the reaction Rh(C2H4)2(acac)* + O* → Rh(CH3C(O)CHC(CH2)O)(C2H4)2* + OH* on Rh(111) precovered with 7.6 O per nm², 1.57 nm² cell, acac: acetylacetonate / rev-vdW-DF2 (remark: the layer has a lower arrangement that the search missed; the layer rearranges into a higher form than its reference, and a lower one may exist; the search may have missed a lower arrangement of the layer) / breaking C-H bond distance at the TS 1.44 angstrom / length of the forming H-O bond in the transition state 1.18 angstrom / transition-state imaginary-mode wavenumber with immobile slab atoms, sign dropped 1125 cm-1 / q_Bader(ads) at the TS -0.53 e / ZPE difference between transition state and initial state -0.20 eV
the reaction CH3CH(CH3)OH* → CH3CH(CH2)OH* + H* on Mo(110) precovered with 10.7 CO per nm², 1.12 nm² cell / rev-vdW-DF2 / breaking C-H bond distance at the TS 1.62 angstrom / transition-state imaginary-mode wavenumber with immobile slab atoms, sign dropped 524 cm-1 / q_Bader(ads) at the TS -0.22 e / ZPE difference between transition state and initial state -0.11 eV